Crystal & Case & Theory & Remark & Result \\
\hline
the aqueous cleavage of the Si-O bond of SiF2-O in the ring SiF2O(SiH2O)3 (a cluster model of SiO2) by HF2⁻ & 3 further explicit waters, etchant at 1 mol/L, associative path & r²SCAN-D4/SMD//B3LYP-D4 & this method missed its lab check; in ωB97M-V/SMD it lies below a neighboring minimum, so is no barrier from that side & Gibbs free energy of TS3 (H transfer) relative to the separated reactants at 25 °C -25.0 kJ mol⁻¹ \\
HF-induced splitting of Si(SiH$_{3}$)$_{2}$(OH)-GeH$_{3}$ (SiGe model cluster) at its Si–Ge bond under aqueous conditions & 3 further explicit waters, etchant at 1 mol/L, associative path & r²SCAN-D4/SMD//B3LYP-D4 & this method missed its lab check; in ωB97M-V/SMD it lies below a neighboring minimum, so is no barrier from that side & free energy of the third transition state (2 hydrogen transfers) relative to the isolated reactants at 25 °C 46.9 kJ mol⁻¹ \\
aqueous cleavage of the Si-N bond of Si(OH)2-NH in the ring Si(OH)2NH(SiH2NH)3 (a cluster model of silicon nitride) by F⁻ & 3 further explicit waters, etchant at 1 mol/L, associative path & PBE0-D3(BJ)/SMD//B3LYP-D4 & this method missed its lab check & Gibbs free energy change from the isolated reactants to the third transition state (coupled Si-N cleavage and H transfer) at 25 °C 70.9 kJ mol⁻¹; G(product complex) − G(separated reactants) at 25 °C 2.2 kJ mol⁻¹ \\
the aqueous oxidation of the Ge-Si bond of GeH(OH)2-SiH3 (a cluster model of SiGe) by H2O2 & 3 further explicit waters, etchant at 1 mol/L, multistep oxidation & ωB97M-V/C-PCM//B3LYP-D4 & this method missed its lab check; no saddle was found, so a constrained structure stands in for it & relative Gibbs energy of the third transition state (Si-O bond formation, 25 °C, separated reactants = 0) 32.9 kJ mol⁻¹ \\